At the r2SCAN+rVV10 level, SiH₂Cl₂ adsorption on GaN(0001) with F coverage of three quarters relative to the top Ga atoms (not dissociated, surface concentration 0.95E14 cm-2) (remark: the slab has an unscreened polarization field; at best metastable, as a reacted form is lower in r2SCAN+rVV10; a bond of the surface opens) shows a shortest bond from adsorbate Cl to surface Ga of 2.33 Å, a shortest bond from adsorbate Si to surface F of 1.65 Å, a largest change in Si-Cl bond length on adsorption of 0.275 Å and a largest change in Si-H bond length on adsorption of 0.049 Å.
According to r2SCAN+rVV10//rev-vdW-DF2, the C₂H₂ adsorbate on a Si/Ti-terminated (131) slab of C54-type TiSi₂ (bulk axes a < b < c) (remark: the same calculation in rev-vdW-DF2 missed its lab check on binding energies) has a harmonic free energy of adsorption at 10 Pa (200 °C) of -1.81 eV, a harmonic free energy of adsorption at 10 Pa (300 °C) of -1.55 eV and a harmonic free energy of adsorption at 10 Pa (400 °C) of -1.29 eV.
According to PBEsol on r2SCAN geometries, vacancy-assisted indium migration in RuSi (Pm3̄m, No. 221) (at a Ru lattice site with a paired Ru vacancy, rich limits bounded by the pure elements or by spontaneously forming vacancies, no competing compounds included) (remark: the same calculation in r2SCAN missed its lab check; may not be converged with the cell's size; diffusion in real samples may be far faster) has an activation energy of diffusion with equilibrium vacancies (Ru-rich) of 4.69 eV and an activation energy of diffusion with equilibrium vacancies (Si-rich) of 3.77 eV.
According to one-shot HSE06 on r2SCAN+rVV10 orbitals and geometries, a free-standing rutile (P42/mnm) GeO₂(110) slab with 4 cation layers (2×1 lateral supercell (A = 36 Å²), top and bottom surfaces each carrying 2 NH₃) (remark: not checked against measurements; sensitive to the arrangement of H; the k-mesh can miss a band edge) has an electron affinity (from the bulk band edge, mean of both faces) of 3.09 eV.
At the hybrid DFT (HSE06) level, a missing aluminum atom next to a beryllium dopant on an aluminum site (V_Al–Be_Al) in AlN (charge -1, spin 3/2, about Cs symmetry, nucleus: Al with 4 N at 1.87 to 1.89 Å, 5.02 Å from the atom with the most spin) (remark: a state with opposed spins is lower; the ground state is unsure; the isotropic part lacks core polarization) shows an isotropic ²⁷Al hyperfine coupling a of -8.18 MHz and an axial ²⁷Al hyperfine coupling b (A∥ = a + 2b) of 0.43 MHz.
At the LAK ΔSCF on r2SCAN geometries level, an O atom (neighbours Ga at 1.84 Å (which has 4 O), Zn at 2.01 Å (4 O), Zn at 2.07 Å (4 O), In at 2.21 Å (6 O)) in amorphous In-Ga-Zn oxide (In:Ga:Zn = 2:1:2) (defect-free, quenched sample 6) (remark: not checked against measurements; a learned potential made the glass) shows a core-level O 1s binding-energy shift (relative to its element's mean in the defect-free film) of 0.54 eV.
According to ωB97M-V/C-PCM//B3LYP-D4, the aqueous cleavage of the Si-Sb bond of SiH2(OH)-SbH2 (a cluster model of antimony-doped silicon) by HF2⁻ with NH4⁺ (associative mechanism, 3 additional explicit waters, preformed etchant complex at 1 mol/L) (remark: this method missed its lab check) has a Gibbs energy of the reactant complex relative to the separated reactants (25 °C) of 24.7 kJ/mol, a Gibbs energy of the first transition state relative to the separated reactants (Si-F forms, 25 °C) of 49.8 kJ/mol, a Gibbs energy of the first intermediate relative to the separated reactants (adduct, 25 °C) of 31.6 kJ/mol, a Gibbs energy of the second transition state relative to the separated reactants (Si-Sb breaks, 25 °C) of 32.1 kJ/mol, a Gibbs energy of the second intermediate relative to the separated reactants (with the bond broken and a new group on the center, 25 °C) of 22.8 kJ/mol and a Gibbs energy of the product complex relative to the separated reactants (25 °C) of -73.0 kJ/mol.
At the LAK + Landauer transport level, Ni in bcc Mo (at the Σ3 (110) twist GB) (substitutional at Mo site, 4.75 solute atoms/nm²) (remark: the same calculation in r2SCAN missed its lab check on pure metals' clean boundaries; may not be converged) shows a specific resistance added to the clean boundary's of 0.008 fΩ m², a specific resistance of 0.799 fΩ m², a mean electron reflection probability of 47.1 % and a Landauer conductance per area of 0.5887 ×10¹⁵ S/m².